Computed values

Calculations on Sb on Ru's site at the intrinsic stacking fault on (111) in Ru (space group Fm-3m) with r2SCAN (VASP) (remark: this method missed its lab check; the reference site may not be converged) yield a Δγ per 1% of sites (dilute random solution estimate) of 39.0 mJ/m². Calculations on substitutional Zr on the Cu site at the (111) intrinsic stacking fault in Cu (space group Fm3̄m) with DFT-r2SCAN (remark: this method missed its lab check) yield a Δγ per 1% of sites (dilute random solution estimate) of -3.3 mJ/m².